DFT results

compound & symmetry & system & theory & remark & result \\
\hline
substitutional H on an O site in amorphous indium tin oxide (In/Sn = 5/1) & - & avg. over sites & r2SCAN & a learned potential made the glass; not checked against measurements & reaction energy per H of filling the vacancy from H2 gas (negative if favourable) (charge 0 when empty and +1 when filled, Fermi level at the conduction band minimum) -1.02 eV; reaction energy per H of filling the vacancy from H2 gas (negative if favourable) (charge +2 when empty and +1 when filled, Fermi level at the conduction band minimum) 0.50 eV \\
α-cristobalite SiO$_2$(101) slab with 4.9 single Si–OH groups per square nanometer of surface & - & reaction O-H* + Al(OMe)3 → O-Al(OMe)2* + MeOH (first ligand exchange), A$_{cell}$ = 1.63 nm² & HSE06-D3(BJ)//r²SCAN+rVV10 & - & theoretical gap of the thin slab with its surface states (before the step) 7.75 eV; highest occupied level of the slab (before the step, relative to vacuum) -9.19 eV; lowest unoccupied level of the slab (before the step, relative to vacuum) -1.44 eV; theoretical gap of the thin slab with its surface states (at the transition state) 6.32 eV; theoretical gap of the thin slab with its surface states (after the step, with any gaseous product gone) 6.45 eV; highest occupied level of the slab (after the step, with any gaseous product gone, relative to vacuum) -7.80 eV \\
baddeleyite (ZrO$_2$) & - & Co-on-Zr substitution, charge 0, spin 5/2, about C1 symmetry, nucleus: O with 3 Zr at 2.13 to 2.30 Å and 1 Co at 2.15 Å, 2.15 Å from the atom with the most spin & r²SCAN on HSE06 geometries & - & quadrupole coupling eQVzz/h of ¹⁷O -1.48 MHz; net spin on the atom (in its Voronoi cell) 0.091 electrons \\
Rh(acac)(CO)$_2$* → Rh(CO)$_2$* + acac* step on rhodium (111) precovered with 15.9 Zn per nm² & - & 1.57 nm² cell, acac: acetylacetonate & harmonic transition-state theory on rev-vdW-DF2 & this method missed its lab check on clean surfaces' barriers; the saddle is mainly another motion than the bond's breaking; may be too fast, as any rise to the separated fragments isn't counted & log10 of the forward rate constant in s⁻¹ (200 °C) 11.8; log10 of the forward rate constant in s⁻¹ (300 °C) 12.1; log10 of the forward rate constant in s⁻¹ (400 °C) 12.3; log10 of the reaction probability per collision from the gas (300 °C) 0.0 \\
one Br atom on suspended 1H-WSe$_2$ monolayer with a closest-spaced top–bottom pair of Se vacancies & - & - & rev-vdW-DF2 on r²SCAN+rVV10 geometries & r2SCAN+rVV10 missed the one such barrier measured; bonds of the sheet break open; new bonds form within the sheet; an electronic state is unsure; the atom probably desorbs more easily than it passes; partly strain, at r2SCAN+rVV10's lattice constant & barrier to pass through the sheet from where it lands 3.10 eV \\
reaction Ru(CH2CHCHCH2)(PhEt)* → Ru(cyclo[C(CHCH3)CHCHCHCHCH])(CH2CHCHCH2)* + H* on Ru(0001) precovered with 7.5 CO per nm² & - & 1.59 nm² cell, PhEt: ethylbenzene & harmonic transition-state theory on r²SCAN+rVV10//rev-vdW-DF2 & the same calculation in rev-vdW-DF2 missed its lab check on clean surfaces' barriers; an adsorbate's ring lies on the surface, and has nearly left its metal; an adsorbed state may be short-lived; may be too fast, as any rise to the separated fragments isn't counted & log10 of the forward rate constant in s⁻¹ (200 °C) 6.8; log10 of the forward rate constant in s⁻¹ (300 °C) 8.0; log10 of the forward rate constant in s⁻¹ (400 °C) 8.8 \\
In$_2$O$_3$ in the amorphous phase & - & In atom (bonded to 5 O; 3.35 Å from the defect) at an O vacancy (charge +2; the missing O was bonded to 3 In; nearest metals In at 2.1 Å, In at 2.2 Å, In at 2.4 Å, In at 2.8 Å and In at 3.3 Å) & LAK on r²SCAN geometries & such values missed their lab check, which had only other elements; a learned potential made the glass & quadrupole coupling C_Q of ¹¹⁵In 149 MHz \\
amorphous In-Ga oxide (In:Ga = 1:1) & - & In atom (bonded to 6 O; 3.35 Å from the defect) at interstitial H (charge -1; as a hydroxyl; nearest metals Ga at 2.3 Å, Ga at 2.6 Å, In at 2.6 Å, Ga at 2.6 Å and In at 2.7 Å) & LAK on r²SCAN geometries & such values missed their lab check, which had only other elements; a learned potential made the glass; metals trap two of the electrons, and in HSE06 such forms are almost never as stable as charge +1; includes a lasting rearrangement of the glass & quadrupole coupling C_Q of ¹¹⁵In -123 MHz \\
tetragonal-phase (P4mm) KNbO$_3$(001) with NbO$_2$-terminated SrNbO$_3$(001) top and bottom contacts shorted together & - & 17 cation planes thick, ending in KO, cubic perovskite SrNbO3 strained to fit the film, started as one domain, polarity named as it started, at the interface that the polarization points toward & r²SCAN+rVV10 & not checked against measurements; the film split into two opposed domains, so its polarization and field are only means & areal density of contacts from the film's K to the electrode's Nb 25.4 per nm²; shortest length of contacts from the film's K to the electrode's Nb 3.47 Å; mean length of contacts from the film's K to the electrode's Nb 3.47 Å; areal density of contacts from the film's K to the electrode's Sr 6.3 per nm²; shortest length of contacts from the film's K to the electrode's Sr 4.05 Å; mean length of contacts from the film's K to the electrode's Sr 4.05 Å \\
diamond-cubic Ge & Fd$\bar{3}$m & N–vacancy pair, ground-state configuration in each charge state & r2SCAN & - & lowest principal value of the elastic dipole (positive if it expands the crystal) (charge -2, Fermi level at the valence band top) -24.4 eV; middle principal value of the elastic dipole (positive if it expands the crystal) (charge -2, Fermi level at the valence band top) -16.2 eV; highest principal value of the elastic dipole (positive if it expands the crystal) (charge -2, Fermi level at the valence band top) -4.7 eV \\
Nb & Im$\bar{3}$m & stretched along [111], otherwise unconstrained & r2SCAN & not checked against measurements; approximate; only a few wavevectors were tested & true stress at the first instability (an elastic one) 25.9 GPa; engineering tensile strain at the first instability 29.4 % \\
a 4-atom Pd cluster on Si(111), with one CH3 on each top Si atom & - & unreacted with the surface & PBEsol & the same calculation in r2SCAN+rVV10 missed its lab check; an atom lies within the surface; the lowest form lies wholly beneath the top layer; the two forms lie at unlike depths, so it's no preference of shape; the flat form isn't level & energy of the heaped or upright form less the flat-lying form 7.88 eV \\